Simulation summary

Within r2SCAN+rVV10, Ba3Ag2 (I4/mmm) is found to have a 5d-projected local density of states at the Fermi level per eV per barium atom of 1.16 and a 4d-projected local density of states at the Fermi level per eV per silver atom of 0.034.
Within r2SCAN, GaCoMo (I4mm, #107) is found to have a 4d-projected local density of states at the Fermi level per eV per molybdenum atom of 0.64, a 3d-projected local density of states at the Fermi level per eV per cobalt atom of 0.47, a 4s-projected local density of states at the Fermi level per eV per gallium atom of 0.020 and a 4p-projected local density of states at the Fermi level per eV per gallium atom of 0.14.
Within r2SCAN, Ni9Mg2Ce (R-3m, #166) is found to have a 5d-projected local density of states at the Fermi level per eV per cerium atom of 0.35, a 4f-projected local density of states at the Fermi level per eV per cerium atom of 0.91 and a 3d-projected local density of states at the Fermi level per eV per nickel atom of 0.68.
Within r2SCAN, Pd3NiTi2ZrAs4 (Pm, #6) is found to have a 4d-projected local density of states at the Fermi level per eV per zirconium atom of 0.20, a 3d-projected local density of states at the Fermi level per eV per titanium atom of 0.47, a 3d-projected local density of states at the Fermi level per eV per nickel atom of 0.18, a 4d-projected local density of states at the Fermi level per eV per palladium atom of 0.080, a 4s-projected local density of states at the Fermi level per eV per arsenic atom of 0.004 and a 4p-projected local density of states at the Fermi level per eV per arsenic atom of 0.071.
Zn12Pd5Ca2 (R-3m, #166) was studied in r2SCAN, where its 3d-projected local density of states at the Fermi level per eV per calcium atom equals 0.49, its 4d-projected local density of states at the Fermi level per eV per palladium atom equals 0.23 and its 3d-projected local density of states at the Fermi level per eV per zinc atom equals 0.008.
Within r2SCAN, RuTiAs (Ima2, #46) is found to have a 3d-projected local density of states at the Fermi level per eV per titanium atom of 0.83, a 4d-projected local density of states at the Fermi level per eV per ruthenium atom of 0.49, a 4s-projected local density of states at the Fermi level per eV per arsenic atom of 0.012 and a 4p-projected local density of states at the Fermi level per eV per arsenic atom of 0.095.
LaY2ScS4 (P2/m) was studied in r2SCAN, where its 5d-projected local density of states at the Fermi level per eV per lanthanum atom equals 0.70, its 4f-projected local density of states at the Fermi level per eV per lanthanum atom equals 0.22, its 4d-projected local density of states at the Fermi level per eV per yttrium atom equals 0.71, its 3d-projected local density of states at the Fermi level per eV per scandium atom equals 1.22 and its 3p-projected local density of states at the Fermi level per eV per sulfur atom equals 0.073.
Within r2SCAN, SnCuCa (Pnma, #62) is found to have a 3d-projected local density of states at the Fermi level per eV per calcium atom of 0.38, a 3d-projected local density of states at the Fermi level per eV per copper atom of 0.14, a 5s-projected local density of states at the Fermi level per eV per tin atom of 0.022 and a 5p-projected local density of states at the Fermi level per eV per tin atom of 0.68.
Pu5Pt3 (P63/mcm) was studied in r2SCAN, where its 6d-projected local density of states at the Fermi level per eV per plutonium atom equals 0.36, its 5f-projected local density of states at the Fermi level per eV per plutonium atom equals 0.85 and its 5d-projected local density of states at the Fermi level per eV per platinum atom equals 0.12.
Within r2SCAN, VNbTi (P4/nmm, #129) is found to have a 3d-projected local density of states at the Fermi level per eV per titanium atom of 1.01, a 4d-projected local density of states at the Fermi level per eV per niobium atom of 1.03 and a 3d-projected local density of states at the Fermi level per eV per vanadium atom of 0.51.
V4MoAl (P4/mmm) was studied in r2SCAN, where its 3d-projected local density of states at the Fermi level per eV per vanadium atom equals 0.50, its 4d-projected local density of states at the Fermi level per eV per molybdenum atom equals 0.28 and its 3p-projected local density of states at the Fermi level per eV per aluminum atom equals 0.20.
Within r2SCAN, PtMg3Sc3Si2 (P-62m, #189) is found to have a 3d-projected local density of states at the Fermi level per eV per scandium atom of 0.46, a 5d-projected local density of states at the Fermi level per eV per platinum atom of 0.058 and a 3p-projected local density of states at the Fermi level per eV per silicon atom of 0.14.